Computed values

SiC (4H polytype, (0001) surface, one OH bound to each top Si), MoF6 adsorbed, 0.98 nm² cell, gas at 10 Pa / transition-state theory on r2SCAN+rVV10 (remark: not checked against measurements; an electron probably moves on adsorption; on the hexagonally stacked one of this polytype's two terraces) / log10(θ) at adsorption-desorption equilibrium for the intact molecule, 250 °C, reactions ignored -8.2
clean Ru(0001) surface, (1,3-cyclohexadiene)(p-cymene)ruthenium adsorbed on a full inhibitor layer of aniline (bound by aniline → C6H6N* + ½ H2; 1.9 per nm²), 1.57 nm² cell, gas at 10 Pa / transition-state theory on optB88-vdW//r2SCAN+rVV10 (remark: not checked against measurements; with estimated vibrations) / log10(θ) at adsorption-desorption equilibrium for the intact molecule, 250 °C, reactions ignored -3.3
model SiOCH: methylated a-SiO<sub>2</sub>, 2.8 Si-CH<sub>3</sub> nm⁻², 1.4 OH nm⁻², tricarbonyl(trimethylenemethane)ruthenium adsorbed on a full inhibitor layer of 1,3-dimethylimidazol-2-ylidene (bound by IMe + H* → C5H9N2*; 0.7 per nm²), 1.45 nm² cell, gas at 10 Pa / transition-state theory on r2SCAN+rVV10 (remark: not checked against measurements; one patch of a glass that a learned potential made; the slab may have a lower form; with estimated vibrations) / log10(θ) at adsorption-desorption equilibrium for the intact molecule, 250 °C, reactions ignored -9.2
β-phase Si<sub>3</sub>N<sub>4</sub>(0001) covered by 6.0 OH and 6.0 NH per nm², HfCl4 adsorbed on a full inhibitor layer of bis(dimethylamino)dimethylsilane (bound by SiMe2(NMe2)2 + H* → SiC4H12N* + C2H7N; 2.0 per nm²), less one molecule per cell,, 1.50 nm² cell, gas at 10 Pa / transition-state theory on HSE06-D3(BJ)//r2SCAN+rVV10 (remark: not checked against measurements; the slab has a lower form; with estimated vibrations) / log10(θ) at adsorption-desorption equilibrium for the intact molecule, 250 °C, reactions ignored 0.0
clean Cu(111) surface, bis(ethylcyclopentadienyl)ruthenium adsorbed on a full inhibitor layer of acetylacetone (enol) (bound by Hacac → C5H7O2* + ½ H2; 2.7 per nm²), 1.48 nm² cell, gas at 10 Pa / transition-state theory on optB88-vdW//r2SCAN+rVV10 (remark: not checked against measurements; with estimated vibrations) / log10(θ) at adsorption-desorption equilibrium for the intact molecule, 250 °C, reactions ignored -6.6
bare W(110), tetrakis(dimethylamido)hafnium adsorbed on a full inhibitor layer of 1,2-ethanedithiol (bound by ethanedithiol → C2H4* + 2 S* + H2; 2.0 per nm²), 1.48 nm² cell, gas at 10 Pa / transition-state theory on r2SCAN+rVV10 (remark: not checked against measurements; the inhibitors move aside, over an unknown barrier; with estimated vibrations) / log10(θ) at adsorption-desorption equilibrium for the intact molecule, 250 °C, reactions ignored -8.3
a-Al<sub>2</sub>O<sub>3</sub> (7.2 OH/nm²), isopropanol adsorbed, 1.11 nm² cell, gas at 10 Pa / transition-state theory on r2SCAN+rVV10 (remark: not checked against measurements; one patch of a glass that a learned potential made; the slab has a lower form) / log10(θ) at adsorption-desorption equilibrium for the intact molecule, 250 °C, reactions ignored -2.0
bare TiN(100), MoF6 adsorbed, 1.16 nm² cell, gas at 10 Pa / transition-state theory on rev-vdW-DF2//r2SCAN+rVV10 (remark: not checked against measurements; a structure isn't fully relaxed) / log10(θ) at adsorption-desorption equilibrium for the intact molecule, 250 °C, reactions ignored 0.0